| formula | system | method | remark | result |
|---|---|---|---|---|
| amorphous 1:4:1 indium-gallium-zinc oxide | O atom (neighbours Ga at 1.87 Å (which has 4 O), Zn at 1.93 Å (4 O), In at 2.23 Å (6 O); 1.43 Å from the defect) at an O vacancy (charge +2; the missing O was bonded to 2 Ga and 1 Zn; nearest metals Zn at 2.0 Å, Ga at 2.3 Å, Ga at 2.6 Å, In at 3.0 Å and Ga at 3.7 Å) | r²SCAN ΔSCF | not checked against measurements; a learned potential made the glass; includes a lasting rearrangement of the glass; without the cell's charged background, about 0.2 eV higher per unit of positive charge | O 1s BE shift vs. mean O BE of the defect-free film -0.21 eV |
| amorphous Al2O3 between W(110) electrodes with 6.2 more O per nm² | O atom (bonded to 4 Al at 1.83 to 2.09 Å; 4.0 Å from the defect's centre; 3.8 Å into the amorphous Al2O3 from the electrode's outer plane) at an O vacancy (3.8 Å into the amorphous Al2O3 from the electrode's outer plane) in a stack | LAK ΔSCF on r²SCAN geometries | atoms' shifts narrowly missed their lab check; one small model of the interface; the stack has a lower, rebuilt form; includes a wider rearrangement of the stack; a lower structure may be missing | O 1s core-level shift relative to the same atom in the defect-free structure 0.86 eV |